Calculated properties

At the PBEsol+D3(BJ) level, neutral Cu_{i} in Cd3Zn5S5Se3 (Cm, no. 8) (32 atoms per supercell, pure elements as reference) (remark: doubtful: it includes the strain energy of another functional's geometry) shows a defect formation energy of 2.22 eV. At the PET-OMat-S (machine-learned potential) level, neutral Si_{Co} in HfCoSi (P4/nmm, no. 129) (24 atoms per supercell, pure elements as reference) shows a defect formation energy of 1.08 eV. According to PET-OMat-S (machine-learned potential), a neutral Ar interstitial in Cu2SiSe3 (Imm2) (30-atom cell, from the pure elements) has a defect formation energy of 3.58 eV. At the DFT-PBEsol level, neutral V_{Zn} (site 4 of 6) in Mg3Zn8Ga (Cm, no. 8) (36 atoms per supercell, pure elements as reference) shows a defect formation energy of 0.41 eV. At the DFT-PBEsol level, a neutral Br interstitial in Ba4PtPdBr2 (P2/m) (32-atom cell, from the pure elements) shows a defect formation energy of -1.91 eV. At the DFT-PBEsol level, a neutral Pb vacancy in Pb2CdS3 (Immm) (30-atom cell, from the pure elements) shows a defect formation energy of 1.98 eV. According to r2SCAN-L, neutral Nb_{Ru} in NbRuFePt (Pmmm, no. 47) (32 atoms per supercell, pure elements as reference) (remark: doubtful: it includes the strain energy of another functional's geometry) has a defect formation energy of 0.63 eV. According to MS-PBEl, neutral Ga_{i} in Sc4GaAl3N8 (Cm, no. 8) (32 atoms per supercell, pure elements as reference) (remark: doubtful: it includes the strain energy of another functional's geometry) has a defect formation energy of 5.86 eV. According to MACE-MPA-0 (machine-learned potential), neutral V_{Zn} in LiNbO3-type ZnPbO3 (40 atoms per supercell, pure elements as reference) has a defect formation energy of 4.67 eV. According to DFT-PBEsol, a neutral Ir-on-Ti antisite in Ti2Ir2NiCuAl2 (P-4m2) (32-atom cell, from the pure elements) has a defect formation energy of 1.72 eV. According to DFT-HSE06, neutral Si_{i} in GeSi15 (Pmm2, no. 25) (Si-rich limit, 32-atom supercell) (remark: doubtful: it includes the strain energy of another functional's geometry) has a defect formation energy of 4.61 eV. At the DFT-HSE06 level, a neutral Ru vacancy in Hf2RuSi2 (C2/m) (30-atom cell, from the pure elements) (remark: doubtful: it includes the strain energy of another functional's geometry) shows a defect formation energy of 2.70 eV.